Simulation summary

CaMgAsBr (space group P4/nmm) / DFT-PBEsol / elastic tensor component C13 25.52 GPa / elastic tensor component C33 49.08 GPa / elastic tensor component C44 1.61 GPa / Poisson's ratio (Voigt–Reuss–Hill average) 0.395
CdBe4S4Se (space group I-4m2) / DFT-PBEsol / elastic tensor component C13 62.90 GPa / elastic tensor component C33 140.9 GPa / elastic tensor component C44 53.74 GPa / Poisson's ratio (Voigt–Reuss–Hill average) 0.269 / isotropic aggregate VP 6.395 km s⁻¹ / polycrystalline shear wave velocity 3.594 km s⁻¹
Mn2AlGe (space group I4mm) / DFT-PBEsol / elastic tensor component C13 106.7 GPa / elastic tensor component C33 317.8 GPa / elastic tensor component C44 78.29 GPa / Poisson's ratio (Voigt–Reuss–Hill average) 0.257 / isotropic aggregate VP 6.724 km s⁻¹ / polycrystalline shear wave velocity 3.844 km s⁻¹
TlSnBr3 (space group R-3) / rVV10 / elastic tensor component C13 14.67 GPa / elastic tensor component C33 12.35 GPa / elastic tensor component C44 3.35 GPa / Poisson's ratio (Voigt–Reuss–Hill average) 0.459 / isotropic aggregate VP 1.786 km s⁻¹ / polycrystalline shear wave velocity 0.495 km s⁻¹
InAl2P2As (space group P3m1) / DFT-PBEsol / elastic tensor component C13 41.18 GPa / elastic tensor component C33 144.8 GPa / elastic tensor component C44 32.50 GPa / Poisson's ratio (Voigt–Reuss–Hill average) 0.283 / Vickers hardness predicted by an empirical model 5.685 GPa / isotropic aggregate VP 5.793 km s⁻¹
Zn3MoO6 (space group R3) / DFT-PBEsol / elastic tensor component C13 48.51 GPa / elastic tensor component C33 178.2 GPa / elastic tensor component C44 24.03 GPa / Poisson's ratio (Voigt–Reuss–Hill average) 0.360 / isotropic aggregate VP 5.018 km s⁻¹ / polycrystalline shear wave velocity 2.344 km s⁻¹
KIrSe2 (space group P-3m1) / GAM / elastic tensor component C13 25.61 GPa / elastic tensor component C33 74.78 GPa / elastic tensor component C44 23.30 GPa / Poisson's ratio (Voigt–Reuss–Hill average) 0.253 / isotropic aggregate VP 3.728 km s⁻¹ / polycrystalline shear wave velocity 2.145 km s⁻¹
Sc2NiTl (space group P4/mmm) / DFT-HSE06 / elastic tensor component C13 57.77 GPa / elastic tensor component C33 129.2 GPa / elastic tensor component C44 42.59 GPa / Poisson's ratio (Voigt–Reuss–Hill average) 0.292 / isotropic aggregate VP 4.318 km s⁻¹ / polycrystalline shear wave velocity 2.340 km s⁻¹
Ru2PtIn (space group I4/mmm) / DFT-PBEsol / elastic tensor component C13 204.2 GPa / elastic tensor component C33 313.3 GPa / elastic tensor component C44 150.1 GPa / Drude ħω_p (rms average over x, y and z) 4.587 eV / unscreened plasma energy in the basal plane 4.741 eV / orientation-averaged ρλ product 9.312 10⁻¹⁶ Ω m²
HfTi2SiC4 (space group P3m1) / DFT (LDA) / elastic tensor component C13 143.4 GPa / elastic tensor component C33 212.8 GPa / elastic tensor component C44 52.01 GPa / Poisson's ratio (Voigt–Reuss–Hill average) 0.356 / isotropic aggregate VP 6.658 km s⁻¹ / polycrystalline shear wave velocity 3.149 km s⁻¹
KGaPH (space group P3m1) / DFT (LDA) / elastic tensor component C13 22.82 GPa / elastic tensor component C33 42.28 GPa / elastic tensor component C44 27.90 GPa / Poisson's ratio (Voigt–Reuss–Hill average) 0.226 / isotropic aggregate VP 5.061 km s⁻¹ / polycrystalline shear wave velocity 3.012 km s⁻¹
Zr2NiZn (space group P4/mmm) / DFT-PBEsol / elastic tensor component C13 115.6 GPa / elastic tensor component C33 160.3 GPa / elastic tensor component C44 30.70 GPa / Poisson's ratio (Voigt–Reuss–Hill average) 0.396 / isotropic aggregate VP 4.775 km s⁻¹ / polycrystalline shear wave velocity 1.982 km s⁻¹
AsSeBr (space group R3m) / rev-vdW-DF2 / elastic tensor component C13 11.01 GPa / elastic tensor component C33 33.38 GPa / elastic tensor component C44 6.89 GPa / Poisson's ratio (Voigt–Reuss–Hill average) 0.283
NaLi2LaP2 (space group P-3m1) / DFT (LDA) / elastic tensor component C13 29.54 GPa / elastic tensor component C33 97.68 GPa / elastic tensor component C44 52.63 GPa / Poisson's ratio (Voigt–Reuss–Hill average) 0.180 / isotropic aggregate VP 5.809 km s⁻¹ / polycrystalline shear wave velocity 3.627 km s⁻¹
LiLuTe2 (space group P3m1) / DFT-PBEsol / elastic tensor component C13 18.04 GPa / elastic tensor component C33 50.61 GPa / elastic tensor component C44 1.84 GPa / Poisson's ratio (Voigt–Reuss–Hill average) 0.376
Sr3Ti2ZrO9 (space group P-3m1) / DFT-HSE06 / elastic tensor component C13 112.4 GPa / elastic tensor component C33 310.6 GPa / elastic tensor component C44 118.1 GPa / Poisson's ratio (Voigt–Reuss–Hill average) 0.246 / isotropic aggregate VP 7.944 km s⁻¹ / polycrystalline shear wave velocity 4.613 km s⁻¹